DFT results

## orthorhombic CaHf2O6Sr (Amm2)
DFT (PBEsol) results
remark: doubtful
mh* (harmonic average over directions): 1.553 mₑ

## calcite CCaO3 (R-3c)
DFT (PBEsol) results
mh* (harmonic average over directions): 2.460 mₑ